Simulation summary

Compound; Space group; Method; Result
Sc₃Zn₄Si₂; P-62m, no. 189; r²SCAN; "second-order elastic constant C33 185.7 GPa; second-order elastic constant C44 96.56 GPa; Poisson's ratio from the Hill-averaged bulk and shear moduli 0.195; polycrystalline P-wave velocity 6.370 km/s; isotropic aggregate V_S 3.921 km/s; Θ_D (elastic) 506.8 K"
InSbTe₂; R3m, no. 160; r²SCAN; "second-order elastic constant C33 26.49 GPa; second-order elastic constant C44 9.84 GPa; Poisson's ratio from the Hill-averaged bulk and shear moduli 0.274; polycrystalline P-wave velocity 2.507 km/s; isotropic aggregate V_S 1.398 km/s; Θ_D (elastic) 143.1 K"
Ti5Co; P63/mmc; PBEsol; "second-order elastic constant C33 193.3 GPa; second-order elastic constant C44 51.40 GPa; Poisson's ratio from the Hill-averaged bulk and shear moduli 0.322; polycrystalline P-wave velocity 6.172 km/s; isotropic aggregate V_S 3.162 km/s; Θ_D (elastic) 423.2 K"
Nb₂Mo₂AlC₃; P6₃/mmc, no. 194; HSE06; "second-order elastic constant C33 398.5 GPa; second-order elastic constant C44 95.83 GPa; Poisson's ratio from the Hill-averaged bulk and shear moduli 0.276"
WCo₂Ni; I4/mmm, no. 139; r²SCAN; "second-order elastic constant C33 412.5 GPa; second-order elastic constant C44 176.8 GPa; Poisson's ratio from the Hill-averaged bulk and shear moduli 0.301; polycrystalline P-wave velocity 6.004 km/s; isotropic aggregate V_S 3.203 km/s; Θ_D (elastic) 473.2 K"
Hf₄Rh₃Zn; I4/mmm, no. 139; PBEsol; "second-order elastic constant C33 183.2 GPa; second-order elastic constant C44 51.07 GPa; Poisson's ratio from the Hill-averaged bulk and shear moduli 0.370; polycrystalline P-wave velocity 4.017 km/s; isotropic aggregate V_S 1.825 km/s; Θ_D (elastic) 237.5 K"
La₂Sc₂BiSb; I4mm, no. 107; PBEsol; "second-order elastic constant C33 119.1 GPa; second-order elastic constant C44 22.93 GPa; Poisson's ratio from the Hill-averaged bulk and shear moduli 0.298; polycrystalline P-wave velocity 3.930 km/s; isotropic aggregate V_S 2.109 km/s; Θ_D (elastic) 230.1 K"
YSc₂GaC; P4/mmm, no. 123; r²SCAN; "second-order elastic constant C33 225.6 GPa; second-order elastic constant C44 71.12 GPa; Poisson's ratio from the Hill-averaged bulk and shear moduli 0.170; polycrystalline P-wave velocity 6.864 km/s; isotropic aggregate V_S 4.328 km/s; Θ_D (elastic) 526.6 K"